First-principles data

r2SCAN run on perovskite CaPdH3 (Pm-3m, #221) finished: N(E) within ~0.2 eV of EF = 0.130 states/eV per atom
r2SCAN run on tetragonal ZrSi5N8 (I-4, #82) (remark: doubtful: it includes the strain energy of another functional's geometry) finished: E_form = -1.18 eV per atom
mBJ run on MgLu2S4 (I-42d) finished: theoretical Eg = 3.39 eV
LAK run on tetragonal CoNiSnSi (P4mm, #99), cell parameters taken from CoNiGeSi (remark: doubtful) finished: N(E) within ~0.2 eV of EF = 0.420 states/eV per atom